Q: What does CCSD(T) with measured sublimation enthalpies give for the reaction MoO2I2(g) + H2O(g) → Mo(s) + 3/2 O2(g) + 2 HI(g)?
A: The ΔrH(298 K) is 7.11 eV.